Simulation summary

r2SCAN+rVV10 gives Zn_ad on free-standing ML 2H-WSe₂ a most stable charge with Fermi level in mid gap of 0.00 e.